Computed values

| Compound | System | Method | Remark | Result |
|---|---|---|---|---|
| BCl3 on the fluorinated (001) surface of monoclinic HfO2 carrying 7.6 bridging F atoms per nm² | coverage 0.95 per nm², intact | r2SCAN+rVV10 | not checked against measurements; partly dissociated, with a bond stretched by over 18%; one of several forms of this termination; the surface is metastable, as it has a lower form | binding energy to the surface (negative if bound) -1.46 eV |
| splitting of CH3CCHCCH2* into CH3CCH* + CH2C* on the mixed aluminum/rhodium-terminated RhAl(110) surface | - | rev-vdW-DF2 | this method missed its lab check; the barrier may be too low, as DFT didn't follow the whole path | activation energy from the adsorbed reactant 1.24 eV |
| borophosphosilicate glass with a 3:2:14 molar ratio of boron to phosphorus to silicon (model composition Si28B6P4O75) | reaction B-O + H2O → B-OH + H-O of one molecule with one B-O bond, at one 1.37 Å bond picked as typical, with the attacked B bonded to 3 O, and the leaving O to 1 B and 1 Si at an angle of 138° to the bond | PBE0-D3(BJ) on r2SCAN+rVV10 geometries | the same calculation in r2SCAN+rVV10 missed its lab check on reaction energies; the glass is a bond-switching model | energy of reaction from the separated gas molecule and glass, negative when energetically favored -0.12 eV |
| amorphous InGaZnO4 | Zn atom (bonded to 4 O at 1.92 to 2.03 Å), defect-free, quenched sample 5 | LAK on r2SCAN geometries | such values missed their lab check; a learned potential made the glass | ⁶⁷Zn quadrupole coupling constant (C_Q) 15.0 MHz |
| monoclinic (P21/c) Hf0.5Zr0.5O2 with P on 12.5% of the cation sites and compensating vacancies on 3.12% of the cation sites | stress-free, one quasi-random Zr14Hf13P4O64 cell | r2SCAN+rVV10 | - | ECN(P) 4.6; average bond length of P 1.623 Å; ECN(Hf) 6.5; average bond length of Hf 2.118 Å; ECN(Zr) 6.2; average bond length of Zr 2.114 Å |
| Al at the Σ19 (116)[1-10] STGB in bcc Mo | substituting for Mo 3.8 Å from the boundary plane, one solute atom per 0.61 nm² | r²SCAN | this method missed its lab check | E_seg relative to a substitutional site in bulk Mo (negative if bound) -0.11 eV |
| β-Si3N4(10-10) slab with 3.0 HCl adsorbed per nm² of its initially bare face | reaction HCl(g) → HCl(surface, split or whole), 1.32 nm² cell | HSE06//r2SCAN+rVV10 | not checked against measurements; a rebuilt layer, which a real surface needn't reach | average ΔE of reaction over the coverage range from zero to the present coverage -4.12 eV; interval-averaged reaction energy (coverage from 2.3/nm² to the current coverage) -3.69 eV |
| silylation channel of the gas-phase SiHCl3 + SiH4 reaction leading to SiH3SiHCl2 + HCl | - | transition-state theory with Eckart tunneling on PW6B95-D3(BJ)//ωB97X-D3(BJ) | not checked against measurements | log10 of the bimolecular rate constant in cm³/(molecule·s) at 100 °C (high-pressure limit) -46.3; log10 of the bimolecular rate constant in cm³/(molecule·s) at 200 °C (high-pressure limit) -39.2; log10 of the bimolecular rate constant in cm³/(molecule·s) at 300 °C (high-pressure limit) -34.5; log10 of the bimolecular rate constant in cm³/(molecule·s) at 400 °C (high-pressure limit) -31.1 |
| Si-I | B interstitial, charge 0, spin 1/2, about Cs symmetry, nucleus: Si with 1 B at 1.98 Å and 3 Si at 2.36 to 2.52 Å, part of the defect, 1.98 Å from the atom with the most spin | DD-PBE0 on HSE06 geometries | this charge is never the stable one | ∫(ρ↑ − ρ↓) dV over the atom's Voronoi cell 0.046 electrons |
| isolated Ru adatom on Cu(111) at an A step (square microfacet) | - | transition-state theory on RPBE with r2SCAN+rVV10's prefactor | the same calculation in r2SCAN+rVV10 missed its lab check on barriers; the adatom is metastable, as it's lower once it enters or rearranges the surface | k_hop,down per path (T = 25 °C) 0.055 s⁻¹; k_hop,down per path (T = 100 °C) 30 s⁻¹; k_hop,down per path (T = 250 °C) 39000 s⁻¹; k_hop,down per path (T = 400 °C) 2.1e+06 s⁻¹ |
| the aqueous equilibrium [Zn(NH3)4]²⁺ + NH3 ⇌ [Zn(NH3)5]²⁺ | - | r2SCAN-D4/SMD//B3LYP-D4 with no outer waters | the same calculation in ωB97M-V/SMD missed its lab check; the method's mean absolute error on like measurements is 8.8 log units | log10 of the association constant at 25 °C -0.7 |
| amorphous 2:3:1 indium-gallium-zinc oxide | O atom (of a hydroxyl; neighbours Ga at 1.90 Å (which has 4 O), Ga at 1.98 Å (3 O); H at 1.003 Å; 1.0 Å from the defect) at interstitial H (charge -1; as a hydroxyl; nearest metals Ga at 2.5 Å, Ga at 2.7 Å, In at 2.8 Å, In at 3.0 Å and Ga at 3.2 Å) | r²SCAN | not checked against measurements; a learned potential made the glass; it may ionize in a larger cell; metals trap two of the electrons, and in HSE06 such forms are almost never as stable as charge +1; without the cell's charged background, about 0.2 eV higher per unit of positive charge; with the core hole its sign may differ | O 1s binding energy shift without final-state effects, relative to the O average in the defect-free film 0.28 eV; O 1s binding energy shift without final-state effects, relative to the same atom in the absence of the defect 0.35 eV |